Simulation summary

1. near-interface O vacancy with incorporated NH in model 2 of the a-SiO$_{2}$/a-InGaZnO$_{4}$ stack, a-InGaZnO$_{4}$ side of interface 1, d = 3.2 Å: HSE06 (remark: one site in one model; a nearby site is lower; a lower state of another sort isn't counted; a lower structure may be missing; the passivant doesn't stay bonded at the defect; not checked against measurements) passivation reaction energy (negative if exothermic) exchanging atoms with N2 molecules and H2 molecules (Fermi level at mid-gap of amorphous InGaZnO4) 0.09 eV, passivation reaction energy (negative if exothermic) from NH3, releasing H2 (Fermi level at mid-gap of amorphous InGaZnO4) 1.21 eV